Computed values

compound  symmetry  case  theory  remark  result  lab value
V2WMoSi8  P2/m  Ti substituting for V (site 2 of 2), 1 in 4  TM  doubtful: it includes the strain energy of another functional's geometry  substitution energy 0.14 eV  -
Pt2Cu3 intermetallic  #84  substitutional gallium on the platinum site (Ga_{Pt}), 1 in 12  r²SCAN  -  substitution energy -0.86 eV  -
SiS2  #14  substitutional antimony on the silicon site (Sb_{Si}), 1 in 12  DFT-LDA  doubtful: it includes the strain energy of another functional's geometry  substitution energy 2.83 eV  -
TeSe  P212121  (001) surface, 11.2 Å film  HSE12s  -  calculated smallest direct gap 1.093 eV  bulk Se0.5Te0.5 (alloy, P3121): optical gap 0.75 eV (approximate, nominal composition, optical absorption)
yttrium scandium indium nitride (YScIn2N4)  #99  -  DFT-LDA  doubtful: it includes the strain energy of another functional's geometry  energy of formation -1.11 eV/atom  -
ordered In0.6Ga0.4P0.2Sb0.8  #160  -  GGA-PBEsol  -  calculated band gap 0.00 eV  -
Mo3NbS3Se5  #8  neutral sulfur-site vacancy (V_{S}) (next to 3 Mo), 24-atom cell  DFT-LDA  -  density of states within about 0.4 eV of the Fermi level 0.411 states/eV per atom  -
L21 InCu2Gd  -  -  PBEsol+SOC  -  density of states within about 0.2 eV of the Fermi level 0.374 states/eV per atom; largest spin moment on one atom 6.771 μB; largest orbital moment on one atom, in size 0.033 μB  -
InLiP2O7  #4  neutral interstitial lithium (Li_{i}), 44-atom cell, from the pure elements  optB88-vdW  doubtful: it includes the strain energy of another functional's geometry  defect formation energy -0.94 eV  -
scandium chromium germanide (ScCr6Ge6)  #191  (10-11) surface, 7.6 Å film  r2SCAN+rVV10  doubtful: the cells may be in different spin or electronic states, so their differences needn't come from the stated change  net moment 0.55 μB/atom  -
Ba3Sc4O9  R-3m  Mn substituting for Sc (site 2 of 2), 1 in 12  GGA-PBEsol  -  calculated gap between filled and empty levels 0.637 eV  -
Au2Sn3 intermetallic  #194  neutral gold-site vacancy (V_{Au}), 40-atom cell  DFT-LDA  -  density of states within about 0.4 eV of the Fermi level 0.417 states/eV per atom  -
ordered Na0.5Li0.5BeP  #164  -  HSEsol  -  calculated band gap 2.19 eV  -
Sc2PdZn6 intermetallic  #12  -  SevenNet-0 (machine-learned potential)  doubtful: it relaxed to a cell whose proportions differ from the given one's by over 8%; without LO-TO splitting  top optical phonon 226 cm-1  -
(1 0 0)-oriented KIO2F2 surface  #29  12.4 Å film  mBEEF  doubtful: it includes the strain energy of another functional's geometry  surface energy 0.28 J/m2  -
TiIn3 intermetallic  #139  (1 0 0) surface, 6.2 Å film  HISS  -  calculated band gap 0.00 eV  -
calcium platinum antimonide (CaPt5Sb)  #2  substitutional tin on the antimony site (Sn_{Sb}), 1 in 6  HSE  -  substitution energy 0.00 eV  -
GaIn2PAs2  #1  substitutional germanium on the phosphorus site (Ge_{P}), 1 in 6  PET-OMat-S (machine-learned potential)  -  substitution energy 1.07 eV  -
ZnCN2  #5  substitutional selenium on the nitrogen site (Se_{N}), 1 in 16  TASK  -  net spin moment of the cell 1.003 μB; largest spin moment on one atom 0.280 μB  -
magnesium nickel silicide (MgNiSi)  #62  (0 1 0) surface, 5.9 Å film  HSE  doubtful: it includes the strain energy of another functional's geometry  surface energy 1.47 J/m2  -
yttrium lead telluride (Y2PbTe4)  #12  (0 0 1) surface, 6.8 Å film  r²SCAN  doubtful: it includes the strain energy of another functional's geometry  surface energy 0.61 J/m2  -
chalcopyrite AlCuTe2  -  substitutional zinc on the copper site (Zn_{Cu}), 1 in 8  r²SCAN  -  substitution energy 1.07 eV  -
lutetium scandium vanadium oxide (LuScV2O8)  #82  -  PET-OMat-S (machine-learned potential)  -  volume 11.2 Å³/atom  -
PtHfS3Se  #6  atomically thin sheet, 1 layer  r2SCAN+D3(BJ)  doubtful  ionization energy 6.38 eV  -